Calculated properties

ωB97M-V//ωB97X-D3(BJ) run on the gas-phase dissociative ionization e⁻ + Mg(OH)(OMe) → Mg(OH) + OCH3⁺ (rearranged) + 2 e⁻ (remark: not checked against measurements) finished: thermochemical threshold energy at 0 K = 11.24 eV
ωB97M-V//ωB97X-D3(BJ) run on gas-phase dissociative ionization e⁻ + iBu → Me2C=CH2⁺ + H + 2 e⁻, parent molecule: isobutyl radical (remark: not checked against measurements) finished: thermochemical threshold energy at 0 K = 10.17 eV
B2GP-PLYP-D3(BJ)//ωB97X-D3(BJ) run on dissociative attachment of a free electron to CFClBrI (gas phase, products CFBrI⁻ and Cl) (remark: not checked against measurements) finished: thermochemical threshold energy at 0 K = 0.73 eV
B2GP-PLYP-D3(BJ)//ωB97X-D3(BJ) run on the gas-phase dissociative ionization e⁻ + InMe2(SH) → InMe(SH)⁺ + CH3 + 2 e⁻ (remark: not checked against measurements) finished: thermochemical threshold energy at 0 K = 9.11 eV
CCSD(T)//ωB97X-D3(BJ) run on dissociative (e,2e) reaction of gas-phase SnCl2(OH) leading to neutral SnCl(OH) and the Cl⁺ ion (remark: not checked against measurements) finished: thermochemical threshold energy at 0 K = 14.60 eV
B2GP-PLYP-D3(BJ)//ωB97X-D3(BJ) run on the gas-phase dissociative ionization e⁻ + RuH2(PF3)3 → RuH2(PF3)2 + PF3⁺ + 2 e⁻ (remark: not checked against measurements) finished: thermochemical threshold energy at 0 K = 13.25 eV
B2GP-PLYP-D3(BJ)//ωB97X-D3(BJ) run on the gas-phase dissociative electron attachment e⁻ + IrBr4 → IrBr3⁻ + Br (remark: not checked against measurements; a ground state's spin is unsure) finished: thermochemical threshold energy at 0 K = -1.27 eV
B2GP-PLYP-D3(BJ)//ωB97X-D3(BJ) run on e + H3PO3 → H + PO(OH)2+ + 2e (dissociative ionization, gas phase), parent molecule: phosphonic acid (remark: not checked against measurements) finished: thermochemical threshold energy at 0 K = 11.92 eV